surface reaction SiH4* → SiH3* + H* on silicon-terminated TaSi2(10-12) precovered with 3.9 N(CH3)2/nm², simulation cell of 1.53 nm² in the surface plane; rev-vdW-DF2 (remark: not checked against measurements; the layer rearranges into a higher form than its reference, and a lower one may exist; the surface itself rearranges); ΔE_rxn (species adsorbed separately): -0.54 eV
elementary step Al(Me-AMD)Cl* → AlCl* + Me-AMD* over the Al–Ru-terminated (110) surface of RuAl, Me-amd: N,N'-dimethylacetamidinate; optB88-vdW//rev-vdW-DF2 (remark: this method puts whole depositions too far uphill); ΔE_rxn (species adsorbed separately): 0.12 eV
(110)-oriented GaP with a clean surface, etch step (*Br)(*P)GaBr2 → the surface without it + GaBr3(g) (GaBr3 leaving; once the site has reacted with 3 Br2), lateral cell area of 1.25 nm²; r²SCAN+rVV10 (remark: not checked against measurements); overall reaction energy to the desorbed products: 1.14 eV
elementary step CH4* → CH3* + H* on NiSi(111) (Ni/Si termination) precovered with 5.2 CH3 nm⁻², simulation cell of 1.16 nm² in the surface plane; RPBE//rev-vdW-DF2 (remark: not checked against measurements); ΔE_rxn (species adsorbed separately): 1.40 eV
reaction Ti(CH3CH(CH3)O)4* → Ti(CH3CH(CH3)O)3(CH3C(CH3)O)* + H* on Si/Ti-terminated Ti5Si3(0001); rev-vdW-DF2 (remark: this method puts whole depositions too far uphill; the program warned about an electronic state); ΔE_rxn (species adsorbed separately): -0.53 eV
Ni(PF3)* → Ni* + PF3* on the Al-terminated (100) surface of NiAl; RPBE//rev-vdW-DF2 (remark: this method puts whole depositions too far uphill); ΔE_rxn (species adsorbed separately): -0.29 eV
MoN(PF3)3* → MoN(PF3)2* + PF3* on the Mo/N-terminated β-Mo2N(001) surface; RPBE//rev-vdW-DF2 (remark: this method puts whole depositions too far uphill; the program warned about an electronic state); ΔE_rxn (species adsorbed separately): 0.16 eV
borophosphosilicate glass (Si28B6P4O75, B:P:Si = 3:2:14), reaction Si-O + CH3OH → Si-OCH3 + H-O of one molecule with one Si-O bond, attack on Si bonded to 4 O, cleaving one typical 1.6 Å bond to O that bridges 2 Si at 138°; PBE0-D3(BJ) on r²SCAN+rVV10 geometries (remark: the same calculation in r2SCAN+rVV10 missed its lab check on reaction energies; the glass is a bond-switching model); product-state energy with the free molecule plus empty glass as the zero of energy (negative = more stable): 0.54 eV
ZnF2 (110) with one ZnF2 unit added, ligand transfer F* + HCl → Cl* + HF, which hands Cl to the added Zn atom (originally bonded to 5 F), lateral cell area of 1.65 nm²; HSE06-D3(BJ)//r²SCAN+rVV10 (remark: not checked against measurements; the product has a lower form); energy of the separated products relative to the most strongly bound state found: 0.95 eV
hydroxylated m-HfO2(-111) with 2.3 terminal and 2.3 bridging OH groups per nm², reaction O-H* + Cu(hfac)2 → O-Cu(hfac)* + Hhfac (first ligand exchange), 1.31 nm² slab cell; HSE06-D3(BJ)//r²SCAN+rVV10 (remark: not checked against measurements); E_rxn (separated products vs. separated reactants): -0.40 eV; reaction energy from separated reactants to separated products, best site found: -0.43 eV; reaction energy excluding product desorption (separated reactants to adsorbed products): -1.43 eV; desorption energy of the gaseous product: 1.04 eV
TiN(100) surface without adsorbates, reaction WF6 → WF5* + F* (dissociative adsorption), 1.16 nm² slab cell; rev-vdW-DF2//r²SCAN+rVV10 (remark: not checked against measurements; its electronic state is in doubt; the path was followed in a higher electronic state); energy of reaction, from isolated reactants to product: -4.08 eV
clean w-ZnO(10-10), etch step (*Br)2(*O)2(*OH)Zn → the surface without it + ZnBr2(g) (ZnBr2 leaving; once the site has reacted with 2 HBr), lateral cell area of 1.34 nm²; ωB97M-V//r²SCAN+rVV10 (remark: not checked against measurements; it's only for a move to another site); ΔE_rxn before desorption of the products: 0.16 eV